First-principles data

Within DFT (r2SCAN), rhombohedral SnB2TiO6 [R-3] (-0.8% biaxial strain in the (11-20) plane) is found to have a lowest zone-centre optic mode frequency (negative when imaginary) of -66.57 cm⁻¹, an orientationally averaged electronic relative permittivity εr,∞ of 5.402 and a zero-frequency electronic refractive index (directional average) of 2.324. stannite Cu2ZnSiTe4 [I-42m] was studied in DFT (r2SCAN), where its lowest zone-centre optic mode frequency (negative when imaginary) equals 57.12 cm⁻¹, its lattice thermal conductivity (κxx + κyy + κzz)/3 at room temperature equals 9.030 W m-1 K-1, its phonon thermal conductivity κph in the plane normal to c at room temperature equals 9.561 W m-1 K-1, its lattice thermal conductivity κL along c at room temperature equals 7.967 W m-1 K-1 and its directionally averaged lattice thermal conductivity at room temperature without isotope scattering equals 9.297 W m-1 K-1. tetragonal Fe2SnGe [P4/mmm] was studied in PET-OMat-S (machine-learned potential), where its lowest zone-centre optic mode frequency (negative when imaginary) equals 73.49 cm⁻¹. Within PET-MAD-S 1.6 (machine-learned potential), monoclinic GaAl4BP6 [Cm] is found to have a lowest zone-centre optic mode frequency (negative when imaginary) of 92.33 cm⁻¹.